DFT results

HfSeTe (P3m1, #156), temperature: 300, bands: hse06 by Boltzmann transport at a constant relaxation time (r2SCAN's bands fitted to HSE06's, with spin-orbit coupling) => undoped Seebeck coefficient at room temperature 78 μV K⁻¹
AgCuHgSnTe4 (I-4, #82), temperature: 300 by a constant relaxation time in r2SCAN with spin-orbit coupling => undoped Seebeck coefficient at room temperature -12 μV K⁻¹
Cu2GeTe4Zn (I-42m, #121), temperature: 300, bands: hse06 by Boltzmann transport at a constant relaxation time (r2SCAN's bands fitted to HSE06's, with spin-orbit coupling) => undoped Seebeck coefficient at room temperature -99 μV K⁻¹
GeSn3 (Pmn21, #31), temperature: 300, bands: hse06 by Boltzmann transport at a constant relaxation time (r2SCAN's bands fitted to HSE06's, with spin-orbit coupling) => undoped Seebeck coefficient at room temperature -93 μV K⁻¹
Ge2InRbSn3 (Cmc21, #36), temperature: 300, bands: hse06 by Boltzmann transport at a constant relaxation time (r2SCAN's bands fitted to HSE06's, with spin-orbit coupling) => undoped Seebeck coefficient at room temperature -50 μV K⁻¹
HfMoTe2S2 (P-3m1), temperature: 300, bands: hse06 by Boltzmann transport at a constant relaxation time (r2SCAN's bands fitted to HSE06's, with spin-orbit coupling) => undoped Seebeck coefficient at room temperature -77 μV K⁻¹